First-principles data

the dissociation of adsorbed HCHO into adsorbed CH2 and O on the Si/Ti-terminated Ti5Si3(0001) surface was studied in r²SCAN+rVV10//rev-vdW-DF2 (remark: the same calculation in rev-vdW-DF2 missed its lab check; run without spin, with rev-vdW-DF2's change with spin added; the program warned about an electronic state), where its forward barrier Ea,fwd, referenced to the adsorbed reactant equals 0.65 eV and its ETS relative to the gas-phase reactant equals -2.74 eV.